Simulation summary

Lu4ZrAg5 [P4/mmm], on the lattice of Sc4ZrAg5 | r²SCAN | nearest-neighbor distance averaged over all atoms: 2.955 Å | mean bond length between the Lu site and its 8 nearest neighbours: 2.966 Å
ordered PtS1.25Te0.75 [Pm], shear strain of +1.5% between the [100] and [010] directions | r2SCAN+D3(BJ) | nearest-neighbor distance averaged over all atoms: 2.463 Å | distance from tellurium to the closest atom in its first coordination shell: 2.620 Å | distance from tellurium to the furthest atom in its first coordination sphere: 2.647 Å